When C_P in monoclinic YP5 (P21/m, #11) (site 4f at 0.38 0.59 0.05) is calculated with r2SCAN with HSE06 band edges, the trap level Et − Ev (+/0) is 0.21 eV, the trap depth Ec − Et (+/0) is 0.50 eV, the trap level Et − Ev (0/-) is 0.39 eV and the trap depth Ec − Et (0/-) is 0.32 eV.